gaseous AlMe3(NH3), name: amminetrimethylaluminium | ωB97M-V//ωB97X-D3(BJ) (remark: not checked against measurements) | vertical ionization potential: 8.97 eV | adiabatic ionization potential: 8.00 eV
protonolysis reaction HfF$_{4}$(g) + CH$_{3}$OH(g) → Hf(CH$_{3}$O)F$_{3}$(g) + HF(g) | ωB97M-V//ωB97X-D3(BJ) (remark: this method missed its lab check on transition metals' reaction enthalpies) | ΔH$_{rxn}$ at 298 K: 29.8 kJ mol⁻¹ | reaction free energy ΔG at 100 °C and 1 bar: 32.0 kJ mol⁻¹ | reaction free energy ΔG at 200 °C and 1 bar: 33.3 kJ mol⁻¹ | reaction free energy ΔG at 300 °C and 1 bar: 34.5 kJ mol⁻¹ | reaction free energy ΔG at 400 °C and 1 bar: 35.8 kJ mol⁻¹
gas-phase reaction HfI4 + HOSiH2OSiH2OH → Hf(OSiH2OSiH2OH)I3 + HI, path: proton relay through the neighboring OH; second reactant: a molecular model of a pair of neighbouring silanols; surface modeled: silica | ωB97M-V//ωB97X-D3(BJ) (remark: not checked against measurements; the direct proton transfer may be lower) | enthalpy of the singlet transition state for step 2 of 2 relative to the separated reactants at 298 K: -59.7 kJ mol⁻¹
gas-phase dissociative ionization e⁻ + BF3(thf) → BF3⁺ + THF + 2 e⁻, thf: tetrahydrofuran | PBE0-D3(BJ)//ωB97X-D3(BJ) (remark: not checked against measurements) | E$_{th}$ (thermochemical, 0 K): 15.73 eV
gas-phase dissociative electron attachment e⁻ + GeH(OMe) → GeH + OCH3⁻ | ωB97M-V//ωB97X-D3(BJ) (remark: not checked against measurements) | E$_{th}$ (thermochemical, 0 K): 2.26 eV
amorphous InGaZnO$_{4}$ with a surface OH density of 6.9 nm⁻², Ga atom (in C2H6GaO; bonded to C and O, and to 2 O of the surface) of the adsorbed product of the step O-GaEt2* + H2O → O-GaEt(OH)* + C2H6 (earlier: GaEt3 binds at O-H and loses Et as C2H6), 0.86 nm⁻² coverage | r²SCAN ΔSCF on r²SCAN+rVV10 geometries (remark: its lab check passed, but had no case like this; one small patch, and a learned potential made the glass; the surface is metastable, as it has a lower form; the product may have lower forms) | Ga 2p3/2 BE shift from the substrate signal: 0.60 eV | initial-state Ga 2p3/2 chemical shift referenced to the substrate signal: 0.39 eV | core-hole screening contribution to the Ga 2p3/2 BE shift relative to the substrate signal: 0.21 eV
OH-terminated amorphous HfO$_{2}$ (6.7 OH nm⁻²), reaction [C6H6N]* + Hf(MeCp)2Me2 → Me* + [C6H6N]Hf(MeCp)2Me (Hf(MeCp)2Me2 = dimethylbis(methylcyclopentadienyl)hafnium) at a full inhibitor layer of aniline (bound by aniline + OH* → C6H6N* + H2O; 4.2 per nm²), cell footprint 1.19 nm² | rev-vdW-DF2//r²SCAN+rVV10 (remark: not checked against measurements; a higher saddle may lie on the way; from a constrained structure, not a true saddle; one patch of a glass that a learned potential made) | transition-state energy relative to the separated reactants: 1.72 eV
H$_{3}$PO$_{4}$-assisted hydrolysis of the Si–N bond in the silicon nitride cluster model SiF$_{3}$-NH$_{2}$ in aqueous solution, associative pathway, 3 additional explicit waters, etchant concentration 1 mol/L | r²SCAN-D4/SMD//B3LYP-D4 (remark: this method missed its lab check; no saddle was found, so a constrained structure stands in for it) | ΔG$_{TS1}$ relative to the sum of the isolated reactants (Si–O bond making, T = 25 °C): 28.1 kJ mol⁻¹
cubic scandium trialuminide (Al$_{3}$Sc) (Pm$\bar{3}$m), isolated [110] nanowire with a diameter of 0.47 nm, made, wire stoichiometry Al$_{4}$Sc$_{2}$, 6 atoms in the 1D unit cell | RPBE on rescaled r²SCAN geometries (remark: not checked against measurements) | energy ΔE above the bulk crystal at T = 0 K with Sc metal as the reservoir for atoms in excess of stoichiometry: 1.248 eV atom⁻¹ | 0 K surface excess energy per nominal area with a metallic Sc reservoir for off-stoichiometric atoms: 1.36 J/m^2
SiHCl2 adsorbed on Si-terminated PtSi(011) (axes b < a < c) precovered with 5.1 F per nm², 1.58 nm² of surface per periodic cell | optB88-vdW//rev-vdW-DF2 (remark: the same calculation in rev-vdW-DF2 missed its lab check on clean surfaces) | formation energy referenced to gas-phase HCl, SiH$_{4}$ and H$_{2}$: -2.16 eV | change in adsorption energy relative to the clean surface (positive = weaker binding): 0.56 eV
bare Pt(111), one impact of a neutral 4 eV Xe atom, incident at 45° from the normal, on a line that passes 0.44 Å from Pt at the top and 1.89 Å from Pt at the top, slab at 0 K, depths below the host's highest atom, negative above it | r²SCAN molecular dynamics (remark: one trajectory, not a mean) | E$_{kin}$ of the slab at 1.3 fs: 0.00 eV | E$_{kin}$ of the slab at 27.2 fs: 0.00 eV | E$_{kin}$ of the slab at 53.6 fs: 0.00 eV | E$_{kin}$ of the slab at 80.1 fs: 0.00 eV | E$_{kin}$ of the slab at 107.5 fs: 0.03 eV | E$_{kin}$ of the slab at 137.4 fs: 0.24 eV
the reaction RuCp2* + O* → Ru(cyclo[CCHCHCHCH])(Cp)* + OH* on Ru(10-11) | rev-vdW-DF2 | TS C···H distance (bond cleavage): 1.44 Å | d(H–O) at the transition state for the incipient bond: 1.28 Å | magnitude of the imaginary frequency at the transition state in the rigid-slab approximation: 1514 1/cm | total net Bader charge of the adsorbed species in the TS geometry: -0.87 e | ZPE difference between transition state and initial state: -0.17 eV
Si$_{0.5}$Ge$_{0.5}$(100)(2×1) at 1 ML H coverage (one H on each dimer atom), reaction Si-H* + HfCl4 → Si-Cl* + HfHCl3, at a gas pressure of 10 Pa, in a 1.22 nm² simulation cell | transition-state theory on ωB97M-V//r²SCAN+rVV10 (remark: r2SCAN+rVV10 missed its lab check on sticking probabilities; one random arrangement of the alloy) | log10 of the net turnover frequency in s⁻¹ at 150 °C, neglecting competing reactions: -8.4 | log10 of the net turnover frequency in s⁻¹ at 250 °C, neglecting competing reactions: -6.8 | log10 of the net turnover frequency in s⁻¹ at 350 °C, neglecting competing reactions: -5.8 | log10 of the net turnover frequency in s⁻¹ at 450 °C, neglecting competing reactions: -5.0
indium zinc oxide (amorphous, 1 In per 3 Zn), Zn atom (bonded to 4 O; 3.62 Å from the defect) at an O vacancy holding two H (charge 0; as two H on metals; the missing O was bonded to 3 In and 1 Zn; nearest metals In at 2.1 Å, Zn at 2.1 Å, In at 2.2 Å, In at 2.6 Å and Zn at 2.9 Å) | HSE06 on r²SCAN geometries (remark: such values missed their lab check; a learned potential made the glass) | QCC C_Q for Zn-67: -18.9 MHz
third activated complex of the reaction in which an aqueous HF$_{2}$⁻ ion breaks the silicon–oxygen bond of the SiO$_{2}$ model compound SiF$_{3}$-OSiF$_{3}$, 3 further explicit waters, etchant at 1 mol/L, associative path; at this point: Si-O breaks | ωB97M-V/SMD//B3LYP-D4 | Si-O Wiberg bond order (bond to the leaving group): 0.60 | charge of the central Si in Knizia's intrinsic atomic orbital scheme: 2.06 e | IAO-derived partial atomic charge on the O being displaced: -1.02 e
amorphous indium gallium zinc oxide with an atomic ratio of In:Ga:Zn = 3:2:1, O atom (bonded to 2 In, 1 Ga and 1 Zn; 3.90 Å from the defect) at an O vacancy (charge +2; the missing O was bonded to 3 In and 1 Ga; nearest metals In at 2.1 Å, In at 2.5 Å, In at 2.5 Å, Ga at 2.8 Å and Ga at 3.7 Å) | r2SCAN (remark: not checked against measurements; a learned potential made the glass; without the cell's charged background, about 0.2 eV higher per unit of positive charge; with the core hole its sign may differ) | O 1s binding energy shift in the initial-state approximation, relative to the O mean in the pristine film: 0.19 eV | O 1s binding energy shift in the initial-state approximation, relative to the same atom without the defect: -0.19 eV
alpha-germanium selenide, substitutional Hf impurity at the Ge site | G₀W₀@r²SCAN + r²SCAN+rVV10 relaxation energies (remark: spin-orbit coupling matters here, and is left out; less sure for a partly filled d or f shell; not converged with the cell's size; not checked against measurements) | (2+/1+) CTL above the VBM: 0.86 eV
orthorhombic NaAuGe (Imm2), r2SCAN-optimized geometry with lattice parameters a < b < c | r2SCAN | areal ballistic conductance for transport normal to the (001) plane: 0.386 ×10¹⁵ S/m² | areal ballistic conductance for transport normal to the (100) plane: 0.507 ×10¹⁵ S/m² | areal ballistic conductance for transport normal to the (010) plane: 0.278 ×10¹⁵ S/m² | areal ballistic conductance for transport normal to the (110) plane: 0.449 ×10¹⁵ S/m² | areal ballistic conductance for transport normal to the (101) plane: 0.485 ×10¹⁵ S/m² | areal ballistic conductance for transport normal to the (011) plane: 0.341 ×10¹⁵ S/m²
Σ3 [1$\bar{1}$0]((441)/(225)) asymmetric tilt GB of fcc Ir | r2SCAN | distance from the centre of the largest interstitial void to the nearest atomic nucleus: 2.08 Å
AlH(CH$_{3}$)$_{2}$Cl(ads) → AlH(CH$_{3}$)Cl(ads) + CH$_{3}$(ads) on mixed-terminated (Al/Ir) IrAl(110) | r²SCAN+rVV10//rev-vdW-DF2 (remark: the same calculation in rev-vdW-DF2 missed its lab check; a bond is so stretched that an adsorbate may be little more than its pieces; the barrier may be far too high, as the path may not begin at the reactant's lowest pose; no saddle, as the path falls straight to the products) | top of the proposed energy profile, referenced to the adsorbed reactant: 0.15 eV
V_O near the a-HfO$_{2}$/a-InGaZn$_{4}$O$_{7}$ interface, site with 1 Ga, 1 Hf and 1 Zn neighbors in amorphous InGaZn$_{4}$O$_{7}$, 0.6 Å away from interface 1 | HSE06 (remark: one site in one model; one charge is only metastable; the glass itself may hold the carrier; not converged with the cell's size; this method missed its lab check; includes rebonding) | vertical defect level above the valence band edge of amorphous InGaZn$_{4}$O$_{7}$, charge state 0 to +1: 1.11 eV | relaxation energy after the vertical transition from charge 0 to +1: 1.42 eV | offset ΔQ of the potential energy minima in the configuration coordinate diagram, +1/0: 15.3 amu^½ Å
Mo substituting for Si at the coincidence interface of tetragonal MoSi2(110) with Ti-terminated TiN(111), one antisite atom per 0.71 nm², matched at 4:9 surface cells, rotated by 0.1°, TiN strained by 0.9% and 0.6% | r2SCAN (remark: this method missed its lab check; an idealized interface, with no sites tried inside the TiN; the conductor would break within itself first) | Rice–Wang ΔW$_{sep}$ per antisite atom (TiN fracture surface, < 0 embrittling): 1.66 eV | change in the work of separation per unit area, antisite atom on the TiN fracture surface: 0.38 J/m^2
the gas-phase dissociative ionization e⁻ + Ga(OMe)2 → Ga(OMe)⁺ + OCH3 + 2 e⁻ | CCSD(T)//ωB97X-D3(BJ) (remark: not checked against measurements) | E$_{th}$ (thermochemical, 0 K): 10.69 eV
ZrO$_{2}$ with the monoclinic P21/c structure and 6.25% cationic substitution by Si, lattice-matched to the polar phase's (111) plane under +3% biaxial strain, own minimum-energy orientation, cation disorder from a single Zr$_{30}$Si$_{2}$O$_{64}$ SQS | LDA (remark: not checked against measurements) | direction-averaged clamped-strain static permittivity: 20.8 | static ε^S$_{33}$ in the film frame, long axis at ~55° and twofold axis at ~55° to the film normal, normal within the obtuse monoclinic angle: 20.6 | mean high-frequency relative permittivity: 5.33 | lowest principal static κ at fixed strain: 16.9 | intermediate principal component of the static permittivity tensor (clamped): 22.0 | maximum principal static dielectric constant, strain-clamped: 23.3
orthorhombic V$_{2}$Al$_{5}$Ge$_{5}$ (Cmcm), r2SCAN cell and atomic positions, with b > c > a | HSE06 + Boltzmann transport with a constant relaxation time (remark: the same calculation in r2SCAN missed its lab check on Hall coefficients for a constant mean free path; the mean Hall coefficient's sign depends on the scattering that is assumed) | low-field Hall coefficient R$_{0}$ for H ∥ a at T = 295 K: 0.553 ×10⁻¹⁰ m³/C | ordinary low-field Hall coefficient R$_{H}$ for B ∥ b at 295 K (negative for electrons): -2.72 ×10⁻¹⁰ m³/C | normal Hall coefficient at 295 K in a weak magnetic field parallel to c (negative for n-type conduction): 2.20 ×10⁻¹⁰ m³/C | direction-averaged ordinary low-field Hall coefficient R$_{H}$ at 295 K (negative for electrons): 0.012 ×10⁻¹⁰ m³/C
4L WS$_{2}$ (AbA/BcB/AbA/BcB), sites labeled bottom to top, uppercase for anions, external vertical electric field D/ε0, upward taken as positive, frozen geometry | r²SCAN+rVV10 (remark: not checked against measurements) | out-of-plane electronic polarisability per unit area over ε_0 (gradient of the potential step against field): 20.40 Å
CH$_{3}$C adlayer on the Al-terminated Al$_{3}$Ti (110) facet, 1.4 nm² of surface per periodic cell | rev-vdW-DF2 | Φ(θ = 0.7 nm⁻²): 4.21 eV | mean net charge per adsorbate from Bader analysis, coverage 0.7 per nm²: -1.74 e | Φ(θ = 2.9 nm⁻²): 4.08 eV | mean net charge per adsorbate from Bader analysis, coverage 2.9 per nm²: -1.78 e | Φ(θ = 4.3 nm⁻²): 4.02 eV | mean net charge per adsorbate from Bader analysis, coverage 4.3 per nm²: -1.79 e
(001)-oriented polar orthorhombic Hf$_{0.5}$Zr$_{0.5}$O$_{2}$ (space group Pca2_1) between short-circuited (110)-oriented iridium electrodes, thickness = 8 cation planes, ordered alloy configuration, misfit strain applied to the fcc Ir electrodes, abrupt interfaces and a single domain assumed, polarization w.r.t. nonpolar cubic fluorite | TASK on r²SCAN+rVV10 geometries (remark: not checked against measurements) | normal component of the electric field within the film (negative if directed against the polarisation): 0.7 MV/cm
reaction Rh(C2H4)(Cp)* → Rh(C2H4)* + (Cp)* on Rh(111) | RPBE//rev-vdW-DF2 (remark: DFT didn't follow the whole path) | activation barrier relative to the adsorbed reactant: 0.04 eV
silanol-terminated SiO$_{2}$ (α-cristobalite, (101) face) with 4.9 single ≡Si–OH sites per nm², C atom (in C2H6NSi; bonded to 3 H and N) of the adsorbed product of the step O-SiH(NMe2)2* → O-SiH(NMeCH2)* + HNMe2 (earlier: SiH(NMe2)3 binds at O-H and loses NMe2 as HNMe2), 0.61 nm⁻² coverage | PBEsol ΔSCF on r²SCAN+rVV10 geometries (remark: not checked against measurements; the product may have lower forms) | C 1s core-level shift relative to C bonded to 3 H and N in gas-phase SiH(NMe2)3: 0.27 eV
HfO$_{2}$:Gd,F (antipolar Pbca, Gd = 3.12% of cations, F = 1.56% of anions), 0 GPa, Hf$_{31}$GdO$_{63}$F quasirandom supercell, single configuration | r2SCAN (remark: not checked against measurements) | relative energy (polar Pca2_1 phase = 0): -14.3 meV per formula unit
gas-phase dissociative ionization e⁻ + AlMe2(nBu) → AlMe(nBu)⁺ + CH3 + 2 e⁻ | CCSD(T)//ωB97X-D3(BJ) (remark: not checked against measurements) | E$_{th}$ (thermochemical, 0 K): 9.22 eV